1. RuIr8 in I4/mmm, (110) surface, 5.7 Å film: HSE06 (remark: doubtful) electronic DOS in a window of about ±0.2 eV centered on the Fermi energy 0.955 states/eV per atom
2. Cr in Im-3m, (311) surface, 11.5 Å film: HSE06 electronic DOS in a window of about ±0.2 eV centered on the Fermi energy 0.430 states/eV per atom
3. intermetallic La3IrNi2Zn3 in P-62m: vdW-DF-cx electronic DOS in a window of about ±0.2 eV centered on the Fermi energy 0.660 states/eV per atom
4. Sc5PSe4 (100) surface in I4/m, 4.3 Å thick film: HSE06 (remark: doubtful) electronic DOS in a window of about ±0.2 eV centered on the Fermi energy 0.343 states/eV per atom
5. Ni5Ga4Al in P4/mmm, (101) surface, 8.5 Å film: vdW-DF2 electronic DOS in a window of about ±0.2 eV centered on the Fermi energy 0.578 states/eV per atom
6. Mg2Ge (magnesium germanide) in P-62m, (10-10) surface plane, 6.2 Å thick film: PBEsol (remark: doubtful) electronic DOS in a window of about ±0.2 eV centered on the Fermi energy 0.617 states/eV per atom
7. Ta2Co in I4/mcm, (100) surface, 6.1 Å film: r2SCAN electronic DOS in a window of about ±0.2 eV centered on the Fermi energy 1.128 states/eV per atom
8. SrMoNiP2 (strontium molybdenum nickel phosphide) in I-4m2: HISS (remark: doubtful: a missing or small moment may come from starting with too little spin, or none) electronic DOS in a window of about ±0.2 eV centered on the Fermi energy 0.287 states/eV per atom
9. intermetallic MgScAu2 (110) surface in Fm-3m, 11.7 Å thick film: PBEsol (remark: doubtful) electronic DOS in a window of about ±0.2 eV centered on the Fermi energy 0.552 states/eV per atom
10. intermetallic Co2PtCu2 (110) surface in Immm, 8.4 Å thick film: r2SCAN electronic DOS in a window of about ±0.2 eV centered on the Fermi energy 0.595 states/eV per atom, spin polarization P close to the Fermi level -46.98 %, largest atomic spin magnetic moment 2.071 μ_B
11. intermetallic Zr5Fe4Rh (101) surface in P4/mmm, 9.3 Å thick film: HSE06 electronic DOS in a window of about ±0.2 eV centered on the Fermi energy 0.528 states/eV per atom, spin polarization P close to the Fermi level -0.46 %, largest atomic spin magnetic moment 2.863 μ_B
12. Hf4O (hafnium oxide) in Fdd2, (110) surface plane, 14.9 Å thick film: HSE06 electronic DOS in a window of about ±0.2 eV centered on the Fermi energy 0.482 states/eV per atom